At the r²SCAN+rVV10 level, wurtzite Al₀.₇₅Sc₀.₂₅N:Ca (18.8% of cation sites) with compensating N vacancies (6.25% of N sites) (fully relaxed, single Al₂₇Sc₁₂Ca₉N₄₅ SQS) (remark: not checked against measurements) shows a cell length a of 3.491 Å and a unit-cell edge c of 4.567 Å. According to LDA, the rutile phase of TiO₂ ((100) film at -0.5% biaxial strain, space group Pnnm, the ideal rutile cell's axes) (remark: not checked against measurements) has an a-axis length of 4.582 Å, a cell parameter along the b axis of 4.529 Å, a cell parameter along the c axis of 2.904 Å and a formula-unit volume of 30.13 Å³.